Task: estimate the HSE06 result for orthorhombic Gd₂SrO₄ (#62).
Answer: thermal-conductivity-weighted median phonon mean free path at 300 K from HSE06 BTE calculations 10.0 nm and relative weight of the four-phonon channel in the scattering of phonons that carry heat, from HSE06-based Boltzmann transport at 300 K 17.9 %